Simulation summary

We ran LDA on a neutral K interstitial (K_i) in KInW2O8 (P-3m1) (vs. pure elements, 36 atoms/cell) (remark: doubtful: it includes the strain energy of another functional's geometry) and found that its E_f is -0.79 eV.
When Ru5Rh3Co4 (P3m1) is calculated with r²SCAN+rVV10, the density of electronic states g(E) within roughly 0.4 eV on either side of the Fermi level is 0.967 states/eV per atom, the spin polarisation in the vicinity of the Fermi level is -15.59 % and the largest atomic spin magnetic moment is 2.044 μ_B.
We ran r²SCAN+rVV10 on the (100) surface of NaLiTe (P4/nmm) (11.2 Å film) and found that its calculated band gap is 2.34 eV.
When MgNiSi (P4/nmm) is calculated with HSE06, the calculated band gap is 0.00 eV.
We ran HSE06 on a neutral vacancy on the Pb sublattice (V_Pb) in BaPbCl4 (P4/mmm) (24-atom supercell) (remark: doubtful: the moment doesn't fit the electron count, so bands are partly filled on this k-mesh) and found that its calculated largest Eg near the Fermi energy is 4.297 eV, its calculated energy gap between occupied and unoccupied states is 0.000 eV, its total magnetic moment per cell is 1.75 μ_B and its largest atomic spin magnetic moment is 0.157 μ_B.
When the (11-20) facet of CsLiTeCl6 (P312) (6.6 Å slab) is calculated with r2SCAN, the specific surface energy is 0.20 J/m2.
When the (100) facet of HfPtPd2 (I4/mmm) (5.9 Å slab) is calculated with r2SCAN, the specific surface energy is 2.15 J/m2.
When the (110) facet of double perovskite Ba2YNbO6 (5.9 Å slab) is calculated with r2SCAN, the specific surface energy is 1.35 J/m2.